Calculated properties

Bi2Te3, 2D sheet, +2% biaxial strain in its plane / DFT (PBE) / ionization energy: 5.54 eV
FeOCl [P2/c], -1.5% uniaxial strain along [100] / HSE03 / calculated band gap: 2.67 eV; vs measured: unstrained FeOCl (Pmmn): band gap 1.9 eV
Hf2InS3 [P-3m1] / PET-OMat-S (machine-learned potential) / formation energy: -1.17 eV per atom
Li2NbBiO6 [R3], -0.5% biaxial strain in the (0001) plane / DFT (PBE) / hole mass (harmonic mean over directions): 2.110 m_e